Calculated properties

## UTc2Cu [#123]
r2SCAN results
resistivity times mean free path along worst axis: 11.3 ×10⁻¹⁶ Ω m²

## La2MgPd3P4 [P-4m2]
r2SCAN results
resistivity times mean free path along worst axis: 42.0 ×10⁻¹⁶ Ω m²

## YHf2N3 [Immm]
r2SCAN results
resistivity times mean free path along worst axis: 10.5 ×10⁻¹⁶ Ω m²

## NbCu [#63]
r2SCAN results
resistivity times mean free path along worst axis: 20.2 ×10⁻¹⁶ Ω m²

## FePd5Te [#123]
r2SCAN results
resistivity times mean free path along worst axis: 37.0 ×10⁻¹⁶ Ω m²

## WIr [#123]
r2SCAN results
resistivity times mean free path along worst axis: 10.2 ×10⁻¹⁶ Ω m²

## TiRh4Pt4 [#8]
r2SCAN results
resistivity times mean free path along worst axis: 12.3 ×10⁻¹⁶ Ω m²

## Sr3Ni4Al2 [#12]
r2SCAN results
resistivity times mean free path along worst axis: 49.8 ×10⁻¹⁶ Ω m²